Simulation summary

* BaCu5As3 (Cmcm, No. 63): r²SCAN DOS(EF) 0.36 per eV per atom
* TaF5 (P2_1/c, No. 14): r²SCAN+rVV10 ⟨q_Bader⟩(Ta) 3.27 e, ⟨q_Bader⟩(F) -0.65 e
* Cu2Nb8O21 (C2/m, No. 12): GW (G₀W₀@r²SCAN) Z factor at the valence band edge 0.58, Z factor at the conduction band edge 0.75
* ScNi2Ag (P4/mmm, No. 123): r²SCAN unsigned quadrupole coupling constant (QCC) of Ni 14.1 MHz, maximum nickel nuclear quadrupole resonance (NQR) frequency 7.45 MHz, electric field gradient Vzz at Ag -3.68 ×10²¹ V/m², η of the EFG at Ag 0.00
* Sr2Pd3As3 (Immm, No. 71): r²SCAN average Bader volume per Sr atom 18.4 Å^3, average Bader volume per Pd atom 21.3 Å^3, average Bader volume per As atom 22.8 Å^3
* Nb3Mo (P4/mmm, No. 123): r²SCAN ⟨q_Bader⟩(Nb) 0.23 e, ⟨q_Bader⟩(Mo) -0.68 e
* CsAuPuTe3 (P2_1/m, No. 11): r²SCAN+rVV10 effective electron mass in the b direction 2.5 m_0, effective mass of electrons at an angle of 2° to the crystallographic a axis 6.5 m_0, electron effective mass at 2° from the normal to the ab plane 45 m_0
* La2Ni2AsP (P-6m2, No. 187): r²SCAN ⟨q_Bader⟩(La) 1.55 e, ⟨q_Bader⟩(Ni) -0.35 e, ⟨q_Bader⟩(As) -1.13 e, ⟨q_Bader⟩(P) -1.27 e
* Ba2Rh2Sb (C2/c, No. 15): r²SCAN+rVV10 partial DOS of Ba 5d states at EF per eV and Ba atom 0.14, partial DOS of Rh 4d states at EF per eV and Rh atom 0.19, partial DOS of Sb 5s states at EF per eV and Sb atom 0.015, partial DOS of Sb 5p states at EF per eV and Sb atom 0.17
* NiCoTe4 (P2/m, No. 10): r²SCAN+rVV10 partial DOS of Ni 3d states at EF per eV and Ni atom 0.24, partial DOS of Co 3d states at EF per eV and Co atom 0.29, partial DOS of Te 5s states at EF per eV and Te atom 0.012, partial DOS of Te 5p states at EF per eV and Te atom 0.36
* Rh2TiSb (I4/mmm): r²SCAN optical dielectric constant (real part, 633 nm) 9.9, imaginary dielectric function ε2(633 nm) 23
* SrCeO2Br (Cmc21): r²SCAN+U shifted to the HSE06 gap calculated E_onset − Eg 0.83 eV, photon energy at which the direct absorption coefficient reaches 10 μm⁻¹ 6.18 eV, direct contribution to the absorption coefficient at 589 nm 0.094 per μm, η_max of an ideal 0.5 μm thick solar cell (direct transitions only) 6.9 %